{"compound": "Ga4AlP5", "space_group": "Imm2", "system": "-1.5% biaxial strain in the (010) plane", "method": "GGA-PBE", "average volume per atom [Å3/atom]": 20.4}
{"compound": "Ba2SnTiO6", "space_group": "P4/mmm", "method": "r²SCAN", "average volume per atom [Å3/atom]": 13.5}